| Crystal | Symmetry | Case | Theory | m_e* [m0] |
|---|---|---|---|---|
| PbI2 | Cmce, No. 64 | free-standing 2D crystal, 1-layer-thick film | LDA | 0.26 |